monocation [Sc(NO3)(OH)(H2O)4]⁺ in water solution, distorted pentagonal bipyramidal, singlet, ligand bound by 2 O; ligand, in any protonation state: nitrate by ωB97M-V/SMD//B3LYP-D4 with no outer waters → Wiberg index of the scandium–oxygen bond to the ligand 0.28, scandium–hydroxo Wiberg bond order (WBO) 0.90, min. Sc–O(aqua) Wiberg bond order (WBO) 0.28, highest Wiberg bond index (WBI) between Sc and a coordinated water molecule 0.33